{"compound": "Hg(BF4)F", "space_group": "C2/c", "method": "DD-r2SCANH with spin-orbit coupling", "calculated VBM–CBM gap [eV]": 7.76}
{"compound": "Sc2(HPO3)3", "space_group": "P63/m", "method": "GW (G₀W₀@r2SCAN)", "calculated VBM–CBM gap [eV]": 8.66}
{"compound": "Si: silicon with 2 O added, structure c19fe1", "method": "Our DFT code (PBEsol)", "net change in energy since the start [eV]": 0.44}
{"compound": "LuPd2Si2", "space_group": "I4/mmm", "method": "r2SCAN", "magnetic moment per atom [Bohr magnetons per atom]": 0.00}
{"compound": "La3Ni2IrAl3", "space_group": "P-62m", "system": "(10-10)-oriented surface, spin-paired calculation", "method": "r2SCAN", "E_surf [J m-2]": 1.16}
{"compound": "UZrB24", "space_group": "R-3m", "method": "r2SCAN", "cell volume per atom [Å³ per atom]": 7.9}
{"compound": "HfZrBr4Cl4", "space_group": "P2/c", "method": "HSE06", "calculated Eg^dir [eV]": 3.89}
{"compound": "threefold O beside Sn and Nb in HfO2 at Δμ(O) = −1 eV", "method": "VASP (PBEsol, Makov-Payne)", "trap depth of the first electron [eV]": 1.10, "photoionization energy of the first trapped electron [eV]": 1.76, "defect correlation energy U [eV]": 0.292, "BE [eV]": -0.00111}